Formula	Symmetry	Theory	Result
manganese tetraboride	Pnnm	r2SCAN meta-GGA	elastic modulus c<sub>11</sub> 555 GPa; elastic modulus c<sub>12</sub> 82.7 GPa; elastic modulus c<sub>13</sub> 107 GPa; elastic modulus c<sub>22</sub> 938 GPa; elastic modulus c<sub>23</sub> 86.1 GPa; elastic modulus c<sub>33</sub> 538 GPa
Co<sub>2</sub>Ni<sub>7</sub>	P-31m	r2SCAN meta-GGA	elastic modulus c<sub>11</sub> 412 GPa; elastic modulus c<sub>12</sub> 148 GPa; elastic modulus c<sub>13</sub> 116 GPa; elastic modulus c<sub>33</sub> 423 GPa; elastic modulus c<sub>44</sub> 85.5 GPa; elastic modulus c<sub>15</sub> 40.5 GPa
YRu3B2	P6/mmm	r2SCAN meta-GGA	elastic modulus c<sub>11</sub> 376 GPa; elastic modulus c<sub>12</sub> 190 GPa; elastic modulus c<sub>13</sub> 146 GPa; elastic modulus c<sub>33</sub> 414 GPa; elastic modulus c<sub>44</sub> 121 GPa
Cs2Te5	Cmcm	r2SCAN+rVV10	elastic modulus c<sub>11</sub> 26.9 GPa; elastic modulus c<sub>12</sub> 5.9 GPa; elastic modulus c<sub>13</sub> 17.7 GPa; elastic modulus c<sub>22</sub> 33.4 GPa; elastic modulus c<sub>23</sub> 6.2 GPa; elastic modulus c<sub>33</sub> 38.4 GPa
La<sub>2</sub>CrVS<sub>6</sub>	P2<sub>1</sub>/c	r2SCAN meta-GGA	elastic modulus c<sub>46</sub> -2.0 GPa
C<sub>5</sub>H<sub>7</sub>BrO<sub>2</sub>Pd	P-1	r2SCAN+rVV10	elastic modulus c<sub>24</sub> -0.8 GPa; elastic modulus c<sub>25</sub> -1.8 GPa; elastic modulus c<sub>26</sub> 4.9 GPa; elastic modulus c<sub>34</sub> 0.1 GPa; elastic modulus c<sub>35</sub> 2.5 GPa; elastic modulus c<sub>36</sub> -1.7 GPa
FePt<sub>5</sub>Ag<sub>2</sub>	I4/mmm	r2SCAN meta-GGA	elastic modulus c<sub>11</sub> 266 GPa; elastic modulus c<sub>12</sub> 170 GPa; elastic modulus c<sub>13</sub> 165 GPa; elastic modulus c<sub>33</sub> 253 GPa; elastic modulus c<sub>44</sub> 82.6 GPa; elastic modulus c<sub>66</sub> 92.5 GPa
CaLa<sub>3</sub>Bi<sub>2</sub>	P-4m2	r2SCAN+rVV10	elastic modulus c<sub>11</sub> 76.5 GPa; elastic modulus c<sub>12</sub> 40.1 GPa; elastic modulus c<sub>13</sub> 23.4 GPa; elastic modulus c<sub>33</sub> 105 GPa; elastic modulus c<sub>44</sub> 21.5 GPa; elastic modulus c<sub>66</sub> 48.4 GPa
La2ScRh3Ge4	P-4m2	r2SCAN meta-GGA	elastic modulus c<sub>11</sub> 166 GPa; elastic modulus c<sub>12</sub> 85.8 GPa; elastic modulus c<sub>13</sub> 97.0 GPa; elastic modulus c<sub>33</sub> 170 GPa; elastic modulus c<sub>44</sub> 50.5 GPa; elastic modulus c<sub>66</sub> 25.9 GPa
SbAsTe3	Pnma	r2SCAN+rVV10	elastic modulus c<sub>44</sub> 5.2 GPa; elastic modulus c<sub>55</sub> 14.9 GPa; elastic modulus c<sub>66</sub> 15.5 GPa
C14H10O4N2	P-1	r2SCAN+rVV10	elastic modulus c<sub>44</sub> 56.2 GPa; elastic modulus c<sub>55</sub> 16.3 GPa; elastic modulus c<sub>66</sub> 13.2 GPa; elastic modulus c<sub>14</sub> 6.9 GPa; elastic modulus c<sub>15</sub> 3.6 GPa; elastic modulus c<sub>16</sub> 2.0 GPa
CaMn(HAsO<sub>4</sub>)<sub>2</sub>·2H<sub>2</sub>O	P-1	r2SCAN+U+rVV10	elastic modulus c<sub>11</sub> 118 GPa; elastic modulus c<sub>12</sub> 28.8 GPa; elastic modulus c<sub>13</sub> 25.8 GPa; elastic modulus c<sub>22</sub> 91.2 GPa; elastic modulus c<sub>23</sub> 30.8 GPa; elastic modulus c<sub>33</sub> 98.1 GPa